Calculations on O interstitial near the amorphous Al2O3/amorphous InGaZnO4 interface (1.5 Å into the amorphous InGaZnO4 from interface 2, bonded to 1 In + 2 O at charge +2, bonded to 1 Al + 1 Ga + 1 In + 1 Zn at charge -2) with HSE (remark: one site in one model; its depth differs with its charge) yield a net spin moment (charge state -1) of 1 μB, a length of the O atom's shortest bond, to Al (charge state -1) of 1.883 Å, an intrinsic atomic orbital (IAO) charge of the O atom (charge state -1) of -0.83 e and a largest Hirshfeld spin of one atom, on O (charge state -1) of 0.65 μB.
With HSE, we obtain for V_Ga near the SiO2/GaN(1-100) interface (3.4 Å into the GaN from interface 2, site bonded to 4 N) (remark: one site in one model) a net spin moment (charge state -1) of 2 μB, a shortest distance across the vacancy, N-N (charge state -1) of 3.42 Å and a largest Hirshfeld spin of one atom, on N (charge state -1) of 0.75 μB.
With RPBE-D3(0) on r²SCAN+rVV10 geometries, we obtain for single F atom on free-standing 1L h-BN with a 21.8° 5–7 tilt grain boundary and B–B bonds (relaxed defect has out-of-plane asymmetry, one face labeled upper, at the transition state for passing through it) (remark: bonds of the sheet break open) a net spin moment of 1 μB.
Calculations on a Ge vacancy near the interface of SiO2 on Si0.5Ge0.5(001) strained to Si (3.3 Å into the Si0.5Ge0.5 from interface 2, at a site bonded to 2 Ge + 2 Si) with HSE (remark: one site in one model; its rebonding leaves an atom further out short of a bond) yield a net spin moment (charge state -2) of 0.00 μB and a shortest distance across the vacancy, Ge-Ge (charge state -2) of 2.52 Å.
Calculations on the Ga vacancy-H complex in the near-interface region of Al2O3 on As-terminated (001) In0.5Ga0.5As (top interface Al2O3/In0.5Ga0.5As(001) with As termination, no. 1, 5.4 Å on the In0.5Ga0.5As side) with HSE (remark: one site in one model) yield a net spin moment (charge state 0) of 0.00 μB, a length of the H atom's shortest bond, to As (charge state 0) of 1.528 Å and an intrinsic atomic orbital (IAO) charge of the H atom (charge state 0) of 0.02 e.
With HSE, we obtain for an O vacancy with added 2 H near the interface of orthorhombic Hf0.5Zr0.5O2(100) on amorphous Al2O3 (0.7 Å into the amorphous Al2O3 from interface 1) (remark: one site in one model) a net spin moment (charge state 0) of 0.00 μB.
Calculations on one Co atom inserted into a silicon-rich a-SiN:H network containing 13% hydrogen (charge q = 0, average of all cells) with r²SCAN (remark: the glass is a bond-switching model) yield a net spin moment (at the start of migration) of 2 μB, a distance from Co to its nearest atom (at the start of migration) of 1.75 Å and a strain energy of the glass (at the start of migration) of 2.01 eV.
Calculations on an O vacancy with added Cl near the interface of amorphous HfO2 on monolayer WS2 (a-HfO2 side of interface 1, d = 1.1 Å) with HSE06+D3(BJ) (remark: one site in one model) yield a net spin moment (charge state +1) of 0.00 μB, a length of the Cl atom's shortest bond, to Hf (charge state +1) of 2.485 Å and an intrinsic atomic orbital (IAO) charge of the Cl atom (charge state +1) of -0.26 e.
Calculations on interstitial O near the interface of amorphous Hf0.5Zr0.5O2 on amorphous SiO2 (1.2 Å into the amorphous Hf0.5Zr0.5O2 from interface 1, bonded to 3 Zr at charge +1, bonded to 3 Zr at charge -2) with HSE (remark: one site in one model; the defect moves or rebonds away from this site) yield a net spin moment (charge state -2) of 0.00 μB, a length of the O atom's shortest bond, to Zr (charge state -2) of 2.056 Å and an intrinsic atomic orbital (IAO) charge of the O atom (charge state -2) of -0.79 e.
Calculations on Sb_Se point defect in suspended monolayer 1T-SnSe2 with HSE (remark: such sites, shapes and spins missed their lab check) yield a net spin moment (charge +2) of 1 μB, a distance from the Sb atom to its nearest neighbour, Se (charge +2) of 2.55 Å, a height of the Sb atom above the sheet's outer atomic plane (charge +2) of 0.88 Å, a Bader charge of the Sb atom (charge +2) of 0.69 e, a net spin moment (charge +1) of 0.0 μB and a distance from the Sb atom to its nearest neighbour, Se (charge +1) of 2.59 Å.
Calculations on an extra Rh atom in amorphous SiOₓ with x = 1.75 (defect charge -1, energetically preferred site of each cell, arithmetic mean over cells) with r²SCAN (remark: the glass is a bond-switching model) yield a net spin moment of 0.0 μB.
Calculations on an O vacancy near the Al2O3/Ga-terminated GaAs(001) interface (1.3 Å into the amorphous Al2O3 from interface 2, the lower cation-terminated (001) face of GaAs against Al2O3, at a site bonded to 2 Al + 1 Ga) with HSE (remark: one site in one model) yield a net spin moment (charge state 0) of 0.00 μB and a shortest distance across the vacancy, Al-Ga (charge state 0) of 3.04 Å.